Q: What does r²SCAN+rVV10 give for orthorhombic KAg2SbS4 [I222, No. 23]?
A: The formation energy from the elements is -0.48 eV atom⁻¹.

Task: estimate the r2SCAN result for orthorhombic Mg2CdAs2 [Pcca, No. 54] (without spin polarization).
Answer: formation energy from the elements -0.58 eV atom⁻¹

Q: What does r²SCAN+rVV10 give for trigonal Bi6Zn2Te4Se2S5 [P-3m1, No. 164]?
A: The formation energy from the elements is -0.45 eV atom⁻¹.

Task: estimate the r²SCAN+rVV10 result for tetragonal Cs2K2Mg3F10 [I4/mmm, No. 139].
Answer: formation energy from the elements -3.48 eV atom⁻¹

Task: estimate the r2SCAN result for Ti9(SH)S17 [P3m1].
Answer: formation energy from the elements -1.44 eV atom⁻¹

Task: estimate the r²SCAN+U+rVV10 result for SrCuO2 [Cmcm].
Answer: formation energy from the elements -2.00 eV atom⁻¹

Q: What does PBEsol give for orthorhombic TaPd4PtAu2Bi [Amm2, No. 38]?
A: The formation energy from the elements is -0.34 eV atom⁻¹.

Task: estimate the r2SCAN result for orthorhombic V2Mo2O11 [Pmn21, No. 31].
Answer: formation energy from the elements -2.23 eV atom⁻¹

Task: estimate the r2SCAN result for orthorhombic Co3Pt5 [Cmmm, No. 65].
Answer: formation energy from the elements -0.13 eV atom⁻¹

Q: What does r²SCAN+U+rVV10 give for orthorhombic Au8RuV7O32 [Cmm2, No. 35]?
A: The formation energy from the elements is -1.24 eV atom⁻¹.

Task: estimate the r2SCAN result for tetragonal Hf2NiGe2PS [P4/nmm, No. 129].
Answer: formation energy from the elements -0.92 eV atom⁻¹

Q: What does r²SCAN+rVV10 give for Rh4Ti3Te4 [I-42m]?
A: The formation energy from the elements is -0.82 eV atom⁻¹.

Task: estimate the LDA result for O3-NaTiO2 [R-3m].
Answer: formation energy from the elements -2.79 eV atom⁻¹

Task: estimate the r2SCAN result for Ba11SrLu23AgO48 [Pm].
Answer: formation energy from the elements -3.42 eV atom⁻¹

Q: What does r²SCAN+U+rVV10 give for triclinic TiF4 [P1, No. 1]?
A: The formation energy from the elements is -3.55 eV atom⁻¹.
When TiF4 (Pnma) is measured, the formation enthalpy is -1649.3 kJ/mol (298.15 K).

Task: estimate the PBEsol result for orthorhombic ThNbC2 [Pnma, No. 62].
Answer: formation energy from the elements -0.47 eV atom⁻¹